Calculated properties

| compound | symmetry | system | method | calculated Eg [eV] |
|---|---|---|---|---|
| Zr3TiC2Sn2 | P3m1 | +1.2% uniaxial strain along [11-20] | r²SCAN | 0.00 |
| tetragonal Al2MnV | P4/mmm | (001) plane strained biaxially by +3% | HSE06 | 0.00 |
| trigonal Fe2Ba3GeO9 | P-3m1 | - | PBEsol+SOC | 0.00 |
| SnZr2C MAX phase | P63/mmc | - | LDA | 0.00 |
| orthorhombic MoV2O8 | Cmm2 | - | evGW0@PBEsol | 2.44 |
| tetragonal Al5NiCoRu3 | P4mm | at p = 4 GPa | HSE06 | 0.00 |
| orthorhombic CrNb3TiN5 | Imm2 | - | PBEsol+DMFT | 0.00 |
| In3GaAl2PN5 | Cm | - | r²SCAN | 0.00 |